formula & symmetry & case & theory & electron affinity χ [eV] \\
\hline
CdCN$_2$(11$\bar{2}$0) slab & R$\bar{3}$m & 12.3 Å film & r2SCAN meta-GGA & 2.54 \\